| Formula | Space group | Method | Result |
|---|---|---|---|
| CeZr3C2N2 | R-3m | r²SCAN | ΔEf -1.4 eV/atom |
| Pd7Al12 | Cm | r²SCAN | net magnetic moment μ 0.0 μB per atom |